First-principles data

trigonal Al2SrGe2 in P-3m1, no. 164 by DFT-r2SCAN => enthalpy of formation -0.5 eV atom⁻¹